DFT results

[r2SCAN] Pb2K2Ge2O7(10-10) slab in P-3, No. 147, 15.0 Å thick film: EA = 2.09 eV
[BEEF-vdW] ScSbTe in Pnma, (001) surface, 14.5 Å film: EA = 4.49 eV
[LDA] silver gallium oxide (AgGaO2) in Pna21, No. 33, (100) face, 10.9 Å thick film: EA = 5.60 eV
[HSE06] ordered Cs1.5Rb1.5Bi(11-20) slab in P3m1, No. 156, 12.9 Å thick film: EA = 2.06 eV
[HSE06] beryllium nitride (Be3N2), thin film exposing the (10-10) face, thickness ≈ 7 Å, Mn substituted for the outermost Be (remark: doubtful: the result may owe much to the strain of another method's geometry): EA = 2.27 eV
[PBEsol] Ag3PTe4 in Pmn21, (100) surface, 13.0 Å film: EA = 4.11 eV
[r2SCAN] ScNbCo2Sb2 in Pmn21, (110) surface, 11.3 Å film: EA = 3.73 eV
[HISS] CrBa2O3F(100) slab in P4/nmm, No. 129, 3.9 Å thick film: EA = 1.04 eV